Simulation summary

At the PET-OMAD-S (machine-learned potential) level, ordered SiSe0.75S0.25 (space group P1) (remark: doubtful: it includes the strain energy of another functional's geometry) shows a formation energy of -0.33 eV/atom.

According to r2SCAN, RbCuF3 (space group I4/mcm) has a formation energy of -2.32 eV/atom.

At the rev-vdW-DF2 level, TiMo2Al2 (space group P4/mbm) (remark: doubtful: it includes the strain energy of another functional's geometry) shows a formation energy of -0.20 eV/atom.

At the r2SCAN level, Cu8Si (space group I4/mmm) shows a formation energy of -0.03 eV/atom.

At the r2SCAN level, TaNb2Mo5C8 (space group Pm) shows a formation energy of -0.24 eV/atom.

According to r2SCAN+SOC, ordered InP0.4As0.6 (space group C2) (remark: doubtful: it includes the strain energy of another functional's geometry) has a formation energy of -0.39 eV/atom.

At the HSE06 level, La2SnO (space group P4/nmm) (remark: doubtful: it includes the strain energy of another functional's geometry) shows a formation energy of -2.00 eV/atom.

According to LDA, GaAl2N3 (space group I-4m2) (remark: doubtful: it includes the strain energy of another functional's geometry) has a formation energy of -1.35 eV/atom.

According to rVV10, a sheet of Sn4PtS3Se7 (space group Cm) (1 layer) has a formation energy of -0.26 eV/atom.

According to rev-vdW-DF2, SrIrRhO6 (space group P312) (remark: doubtful: it includes the strain energy of another functional's geometry) has a formation energy of -1.41 eV/atom.

At the PBEsol level, Th4N2Bi2SO (space group C222) shows a formation energy of -1.73 eV/atom.

At the optB88-vdW level, Zr2Pt2AlBi (space group I-42d) (remark: doubtful: it includes the strain energy of another functional's geometry) shows a formation energy of -0.90 eV/atom.